Relaxed structures from a DFT study of the aqueous cleavage of the Si-C bond of SiF3-CH2SiH3 (a cluster model of SiC or SiCO) by HF with H3O⁺; 3 further explicit waters, its parts already together

They can include metastable forms and fragments. Learned potentials proposed many of the starting structures.

The reactants' complex (1 C, 4 F, 15 H, 4 O and 2 Si atoms, charge +1, singlet), relaxed in B3LYP-D4 in a continuum of water:
26
pbc="F F F"
F -3.284 0.469 -2.271
Si -2.321 -0.177 -1.168
F -1.986 -1.639 -1.718
F -3.257 -0.392 0.107
C -0.851 0.831 -0.846
Si 0.288 1.226 -2.297
F -0.854 -2.159 1.289
O -0.864 -0.23 2.645
O 1.087 -2.246 -0.328
O 2.501 -0.293 0.14
O 1.175 1.338 1.871
H -1.196 1.784 -0.407
H -0.256 0.317 -0.075
H -0.47 1.917 -3.369
H 0.863 -0.026 -2.847
H 1.381 2.109 -1.828
H 2.056 0.314 0.787
H -1.694 0.261 2.525
H -0.866 -1.257 1.91
H -0.131 0.388 2.365
H 0.295 -2.22 0.304
H 0.741 -2.176 -1.236
H 3.34 -0.56 0.55
H 1.718 -1.377 -0.125
H 0.874 2.138 1.407
H 1.711 1.661 2.614

The products' complex (1 C, 4 F, 15 H, 4 O and 2 Si atoms, charge +1, singlet), relaxed in B3LYP-D4 in a continuum of water:
26
pbc="F F F"
F 1.849 1.429 -0.973
Si 2.381 -0.097 -1.145
F 3.982 -0.343 -1.048
F 2.46 0.072 -2.807
C -1.833 0.749 -1.073
Si -1.445 2.547 -0.751
F 2.285 -0.284 0.568
O 1.309 -1.377 -1.271
O 0.118 -2.752 0.447
O 0.488 0.67 2.102
O -1.289 -1.162 1.975
H -2.546 0.372 -0.322
H -2.288 0.625 -2.069
H -2.691 3.357 -0.675
H -0.741 2.715 0.554
H -0.58 3.13 -1.807
H -1.533 -1.546 2.835
H 1.059 -1.638 -2.172
H 0.635 -2.161 -0.251
H -0.922 0.134 -1.027
H 0.772 -3.21 1.008
H -0.273 -0.025 2.082
H 0.148 1.504 1.716
H 1.222 0.33 1.498
H -2.123 -0.883 1.557
H -0.443 -2.157 1.047

An intermediate (1 C, 4 F, 15 H, 4 O and 2 Si atoms, charge +1, singlet), relaxed in B3LYP-D4 in a continuum of water:
26
pbc="F F F"
F 0.537 -1.571 -0.406
Si -0.128 -0.21 -1.04
F -1.708 -0.884 -0.667
F -0.445 0.962 0.058
C -0.524 -0.011 -2.834
Si -1.281 1.649 -3.278
F 1.475 0.443 -1.203
O 0.195 -1.753 2.414
O -2.23 -1.408 1.767
O 2.838 1.145 0.885
O 1.517 0.611 2.859
H -1.236 -0.788 -3.153
H 0.395 -0.116 -3.433
H -0.36 2.761 -2.924
H -2.56 1.859 -2.55
H -1.557 1.718 -4.736
H 2.349 0.865 0.058
H 0.568 -2.042 1.559
H 0.387 -2.463 3.05
H -1.266 -1.563 2.134
H -2.61 -0.627 2.213
H -2.12 -1.183 0.786
H 2.221 0.885 1.789
H 3.677 0.651 0.912
H 1.014 -0.235 2.737
H 0.851 1.305 2.999

The products' complex (1 C, 4 F, 15 H, 4 O and 2 Si atoms, charge +1, singlet), relaxed in B3LYP-D4 in a continuum of water:
26
pbc="F F F"
F -0.762 -2.889 0.81
Si -1.697 -1.607 1.313
F -2.596 -0.249 1.649
F -3.02 -2.545 1.371
C 2.087 0.057 0.901
Si 1.322 1.338 2.027
F -0.84 -1.449 2.68
O -1.192 -0.8 -0.133
O 0.515 1.111 -2.468
O -1.472 1.65 -0.908
O 0.611 -1.405 -1.886
H 3.165 -0.04 1.109
H 1.961 0.347 -0.153
H 2.006 2.651 1.864
H 1.437 0.942 3.455
H -0.117 1.543 1.723
H 0.384 -2.048 -2.58
H -0.501 -1.163 -0.781
H 0.611 0.102 -2.326
H 1.619 -0.929 1.048
H -0.282 1.416 -1.904
H -2.315 1.91 -1.319
H -1.409 0.165 -0.359
H -1.29 2.309 -0.215
H 1.462 -1.693 -1.512
H 0.315 1.277 -3.409
